Simulation summary

compound & space group & case & functional & result \\
\hline
RbHf$_3$ZrN$_5$ & R3m & - & DFT-r2SCAN & bulk modulus B$_0$ 175 GPa \\
Rb2LiAlAs2 & Pmma & - & HSE06+D3 & formation enthalpy -0.59 eV atom⁻¹ \\
Ru$_5$Al$_7$Si & I4mm & - & r²SCAN, from the Fermi surface & ⟨ω$_p$⟩ 2.58 eV \\
Al$_2$AsSCl & Pmm2 & - & r²SCAN+rVV10 & crystal density 2.52 g/cm^3; energy above the lowest-energy combination of other phases 240 meV atom⁻¹; E$_{coh}$ per atom 3.90 eV atom⁻¹ \\
Cd4ZnBe3S8 & Pc & (010) surface & r²SCAN+rVV10 & IP 6.38 eV \\
Mg$_2$Sn$_5$Te$_8$ & R$\bar{3}$m & - & DFT-r2SCAN & crystal density 5.52 g/cm^3; energy above the lowest-energy combination of other phases 66 meV atom⁻¹; E$_{coh}$ per atom 2.92 eV atom⁻¹; total density of states (TDOS) at E$_F$ 0.43 per eV per atom \\
LiCuMgSe$_2$ & P3m1 & - & DFT-r2SCAN & E$_b$ (hydrogenic acceptor) 121.3 meV; hydrogenic acceptor radius 4.2 Å; hydrogenic donor ionization energy E$_D$ 10.1 meV; effective donor Bohr radius a$_D$ 48.0 Å; static permittivity ε$_s$ in the screened Coulomb potential of a point charge 14.8 \\
Ti$_{13}$Sn$_8$N$_7$ & R3m & - & DFT-r2SCAN & theoretical bandgap 0.00 eV \\
AlN & Pm$\bar{3}$n & - & DFT-r2SCAN & total magnetic moment per atom 0.00 μB per atom \\
Lu$_4$Si$_9$O$_3$N$_{14}$ & Cm & - & DFT-r2SCAN & theoretical bandgap 2.98 eV \\
CoRuOsAu$_2$Al$_4$ & Cmcm & - & DFT-r2SCAN & formation enthalpy -0.51 eV atom⁻¹ \\
GdTi4C2O4 & P2/c & - & DFT-r2SCAN & shear modulus of elasticity 97 GPa; modulus of elasticity in tension 248 GPa \\